Simulation summary

When hexagonal Ta2Hf2C3As (space group No. 194) is calculated with PBEsol, the E_f is -0.84 eV/atom.
When rhombohedral La5O4Se2F2 (space group No. 166) is calculated with r2SCAN, the E_f is -3.55 eV/atom.
We ran r2SCAN on rhombohedral AlN (aluminum nitride) (space group No. 148) and found that its E_f is -1.41 eV/atom. In the lab, AlN (hexagonal, P63mc) shows a formation enthalpy of -75.6 kcal/mol (298 K).
We ran r2SCAN on tetragonal Ni7PdAl2 intermetallic (space group No. 83) and found that its E_f is -0.31 eV/atom.
We ran r2SCAN on tetragonal Sc3Cu5 intermetallic (space group No. 123) and found that its E_f is -0.24 eV/atom.
We ran HSE06 on tetragonal LiCd2GaTe4 (lithium cadmium gallium telluride) (space group No. 82) and found that its E_f is -0.67 eV/atom.
When trigonal Ba9Bi2S6 (barium bismuth sulfide) (space group No. 162) is calculated with r2SCAN+rVV10, the E_f is -1.98 eV/atom.
When trigonal Ca23ZnSb8B8O24 (space group No. 143) is calculated with r2SCANh, the E_f is -2.57 eV/atom.
When orthorhombic AlInLuTl3Cl18 (space group No. 18) is calculated with r2SCAN+rVV10, the E_f is -1.43 eV/atom.
When GaAsO4 (space group P-421m) is calculated with r2SCAN, the E_f is -1.61 eV/atom. Measurements on GaAsO4 (P3121) find a formation enthalpy of -240.6 kcal/mol (298 K).
We ran r2SCAN on monoclinic N3H12Zn5In2F15 (space group No. 5) and found that its E_f is -1.70 eV/atom.
We ran r2SCAN on MgTa2F12 (space group R-3) and found that its E_f is -3.58 eV/atom.
When PbO (space group Pbcm) is calculated with HSE06, the E_f is -1.03 eV/atom. Experimentally, it has a formation enthalpy of -217 kJ/mol (β, orthorhombic).
When monoclinic Sc7IrMo8O32 (scandium iridium molybdenum oxide) (space group No. 12) is calculated with r2SCAN, the E_f is -2.63 eV/atom.
When monoclinic EuAg3MgIr3S8O32 (space group No. 12) is calculated with HSEsol, the E_f is -1.41 eV/atom.
We ran r2SCAN on Cu2CdAl3PS5 (space group P-4) and found that its E_f is -0.90 eV/atom.
We ran r2SCAN-L on monoclinic PbPt4Te3 (lead platinum telluride) (space group No. 6) and found that its E_f is -0.31 eV/atom.
We ran r2SCAN on tetragonal LaRhAs (lanthanum rhodium arsenide) (space group No. 109) and found that its E_f is -1.29 eV/atom.
We ran r2SCAN+rVV10 on orthorhombic NbTi17Ba5CsSb24 (space group No. 42) and found that its E_f is -0.74 eV/atom.
When Er6PdCl10 (space group P-1) is calculated with r2SCAN+rVV10, the E_f is -2.18 eV/atom.
We ran LDA on orthorhombic Ni2GeSi (space group No. 31) and found that its E_f is -0.49 eV/atom.
We ran r2SCAN on hexagonal Zr6Sn3C4 (zirconium tin carbide) (space group No. 194) and found that its E_f is -0.84 eV/atom.
We ran r2SCAN+rVV10 on tetragonal Bi2MoO6 (bismuth molybdenum oxide) (space group No. 113) and found that its E_f is -1.76 eV/atom.
We ran LAK on monoclinic Sr47Mg23Al2P48 (strontium magnesium aluminum phosphide) (space group No. 6) and found that its E_f is -1.14 eV/atom.
When orthorhombic YRu5Al7 intermetallic (space group No. 44) is calculated with PBEsol, the E_f is -0.48 eV/atom.
When orthorhombic Y2OSe2 (space group No. 62) is calculated with r2SCAN, the E_f is -2.80 eV/atom.
When Li3BaCaPN4 (space group Cc) is calculated with r2SCAN, the E_f is -0.95 eV/atom.
We ran r2SCAN+rVV10 on monoclinic YO3 (space group No. 12) and found that its E_f is -2.32 eV/atom.
When AlRhBr2Cl4 (space group C2/c) is calculated with r2SCAN+rVV10, the E_f is -1.27 eV/atom.
We ran r2SCAN+U+rVV10 on LiCuO2 (space group C2/m) and found that its E_f is -1.22 eV/atom.
When Pr2Te3O12 (space group P-3m1) is calculated with r2SCAN, the E_f is -1.85 eV/atom.
When monoclinic Sr7Ag24CuF48 (strontium silver copper fluoride) (space group No. 6) is calculated with r2SCAN, the E_f is -1.99 eV/atom.